Simulation summary

reaction Ru(Me-amd)2* → Ru(CH3NC(CH2)NCH3)(Me-amd)* + H* on Ru(10-11), Me-amd: N,N'-dimethylacetamidinate
functional: optB88-vdW//rev-vdW-DF2
remark: the same calculation in rev-vdW-DF2 missed its lab check
E_a from the adsorbed reactant: 0.33 eV

the reaction cyclo[C(CH2CH3)CH2CH2CH2CH2CH2]* → cyclo[C(CH2CH3)CH2CH2CH2CH2CH]* + H* on Mo(321)
functional: r²SCAN+rVV10//rev-vdW-DF2
remark: the same calculation in rev-vdW-DF2 missed its lab check
E_a from the adsorbed reactant: 0.22 eV

decomposition of surface-bound CH3OH to surface-bound CH3O and hydrogen adatom on Rh(111)
functional: r²SCAN+rVV10//rev-vdW-DF2
remark: the same calculation in rev-vdW-DF2 missed its lab check; the slab's lower magnetic state isn't used
E_a from the adsorbed reactant: 0.86 eV
transition-state energy referenced to the vapor-phase reactant: 0.03 eV

reaction Zn(Me-amd)(C2H5)* → Zn(Me-amd)* + C2H5* on Ir(111), Me-amd: N,N'-dimethylacetamidinate
functional: rev-vdW-DF2
remark: this method missed its lab check; an earlier saddle may be higher
E_a from the adsorbed reactant: 0.28 eV
transition-state energy referenced to the vapor-phase reactant: -2.78 eV